## LaRu$_{2}$SiAs in I4mm, P = 4 GPa
MS-PBEl results
theoretical band-gap energy: 0.0 eV

## Y$_{3}$LuCo$_{4}$ in Cm, P = 2.5 GPa
r²SCAN+SOC results
average volume per atom: 19 Å3/atom